rhombohedral Co7Mo2Nb4 [R3m, no. 160] was studied in MACE-MPA-0 (machine-learned potential), where its lowest optical phonon at the zone centre (negative if imaginary) equals 75.91 cm⁻¹.